Simulation summary

TlW3Te3 in P63/m, (10-10) surface; r2SCAN+rVV10; work function 3.6 eV
double perovskite Sr2NdSbO6; DFT (r2SCAN); bulk modulus 136 GPa
NdSc(BO3)2 in R-3, no. 148; DFT (r2SCAN); shear modulus 59 GPa; Young's modulus 156 GPa
dizirconium trioxide in P-4m2, no. 115; DFT (PBEsol); shear modulus 129 GPa; Young's modulus 330 GPa
SrCdO2 in R-3m, no. 166; DFT (r2SCAN); shear modulus 43 GPa; Young's modulus 115 GPa
diiron arsenide in R-3m, no. 166; DFT (r2SCAN); density 7.54 g/cm³; energy above competing phases 36 meV/atom; cohesive energy 4.11 eV/atom; states at Fermi level 0.40 per eV per atom
TiSbTe in P4/nmm, no. 129, (211) slab; DFT (r2SCAN) (remark: perhaps lowered by a distortion); surface energy 0.2 J/m2
strontium zincate in Pnma, no. 62, (101) slab; the study of adsorption in HSE06 (starting from r2SCAN's structures); adsorption energy of H by HSE06 0.36 eV